Calculated properties

Mn1 Ni1 Pt1 Rh1 [Pmmm]
functional: r2SCAN meta-GGA
elastic constant (C11): 271 GPa
elastic constant (C12): 171 GPa
elastic constant (C13): 161 GPa
elastic constant (C22): 282 GPa
elastic constant (C23): 142 GPa
elastic constant (C33): 308 GPa

C2 Nb2 Ti1 [C2/c]
functional: r2SCAN meta-GGA
elastic constant (C11): 361 GPa
elastic constant (C12): 155 GPa
elastic constant (C13): 144 GPa
elastic constant (C22): 319 GPa
elastic constant (C23): 128 GPa
elastic constant (C33): 371 GPa

Ca2ZnSb2 [Pnma]
functional: r²SCAN+rVV10
elastic constant (C44): 42.1 GPa
elastic constant (C55): 17.9 GPa
elastic constant (C66): 35.2 GPa

Ag2 Ba2 Pt1 [C2/m]
functional: r2SCAN meta-GGA
elastic constant (C46): 0.1 GPa

Cl2 Se2 Th1 [C2/m]
functional: r²SCAN+rVV10
elastic constant (C11): 42.7 GPa
elastic constant (C12): 26.3 GPa
elastic constant (C13): 8.9 GPa
elastic constant (C22): 55.4 GPa
elastic constant (C23): 9.8 GPa
elastic constant (C33): 23.3 GPa

Ba2 O4 V1 [P2_1/c]
functional: r²SCAN+U
elastic constant (C11): 103 GPa
elastic constant (C12): 44.9 GPa
elastic constant (C13): 47.4 GPa
elastic constant (C22): 145 GPa
elastic constant (C23): 47.9 GPa
elastic constant (C33): 105 GPa

Mg1 Pt5 Ti4 [P4/mmm]
functional: r2SCAN meta-GGA
elastic constant (C11): 359 GPa
elastic constant (C12): 69.1 GPa
elastic constant (C13): 138 GPa
elastic constant (C33): 300 GPa
elastic constant (C44): 107 GPa
elastic constant (C66): 52.6 GPa

C1 N1 Sb1 Sc3 [P-3m1]
functional: r2SCAN meta-GGA
elastic constant (C11): 239 GPa
elastic constant (C12): 85.9 GPa
elastic constant (C13): 50.0 GPa
elastic constant (C33): 202 GPa
elastic constant (C44): 61.8 GPa
elastic constant (C14): 1.7 GPa

Ge2 S1 Sc3 [Immm]
functional: r2SCAN meta-GGA
elastic constant (C44): 27.4 GPa
elastic constant (C55): 81.9 GPa
elastic constant (C66): 24.9 GPa

Al1 Ca2 Mn1 O6 [P2_1/c]
functional: r²SCAN+U
elastic constant (C44): 106 GPa
elastic constant (C55): 103 GPa
elastic constant (C66): 97.2 GPa
elastic constant (C15): 2.4 GPa
elastic constant (C25): 2.3 GPa
elastic constant (C35): -3.5 GPa

C9H10ClNO3 [Cc]
functional: r²SCAN+rVV10
remark: elastically unstable
elastic constant (C44): -1.7 GPa
elastic constant (C55): 9.8 GPa
elastic constant (C66): 6.0 GPa
elastic constant (C15): -0.8 GPa
elastic constant (C25): 3.8 GPa
elastic constant (C35): -6.7 GPa

Mg1 N5 O2 P3 Sr1 [P2_1/c]
functional: r2SCAN meta-GGA
elastic constant (C44): 92.7 GPa
elastic constant (C55): 76.3 GPa
elastic constant (C66): 87.9 GPa
elastic constant (C15): 25.8 GPa
elastic constant (C25): 7.3 GPa
elastic constant (C35): 34.5 GPa

Be1 Cd1 Se2 [I-42d]
functional: r2SCAN meta-GGA
elastic constant (C11): 96.8 GPa
elastic constant (C12): 51.7 GPa
elastic constant (C13): 50.6 GPa
elastic constant (C33): 78.8 GPa
elastic constant (C44): 39.5 GPa
elastic constant (C66): 39.3 GPa

Ir5 Ni1 [Amm2]
functional: r2SCAN meta-GGA
elastic constant (C11): 595 GPa
elastic constant (C12): 226 GPa
elastic constant (C13): 237 GPa
elastic constant (C22): 603 GPa
elastic constant (C23): 204 GPa
elastic constant (C33): 554 GPa

Ca4 K2 O16 Si4 U1 [P-1]
functional: r2SCAN meta-GGA
elastic constant (C45): 7.7 GPa
elastic constant (C46): -1.7 GPa
elastic constant (C56): -3.1 GPa

Cr3 V1 W1 [Cmcm]
functional: r2SCAN meta-GGA
elastic constant (C44): 88.1 GPa
elastic constant (C55): 149 GPa
elastic constant (C66): 87.7 GPa